MgCoAl4O8 in F-43m; r2SCAN; conduction-band effective mass 3.49 m0
Y₄CGa₂ in I4/mmm; HSE06; C44 17.26 GPa; Poisson's ratio (Voigt–Reuss–Hill average) 0.294; polycrystalline longitudinal sound velocity 4.723 km s⁻¹; polycrystalline shear wave velocity 2.552 km s⁻¹; Debye temperature from elastic constants 293.6 K
CePt₂Zn₃ in P6/mmm; MACE-MPA-0 (machine-learned potential); volume 18 Å^3/atom
Cd₅Be₂S₆Se in R3m; PET-OMat-S+D3(BJ) (machine-learned potential); bulk modulus B_0 62 GPa